Compound  Space group  Functional  Result
MnFeCo3Ni2Pd  P-1  DFT-LDA  density of states within about 0.4 eV of the Fermi level 1.306 states/eV per atom; spin polarisation near the Fermi level -7.85 %; largest spin moment on one atom 2.681 μB
Au2Cu4Sn3Bi3  P3m1  HSE  density of states within about 0.4 eV of the Fermi level 0.370 states/eV per atom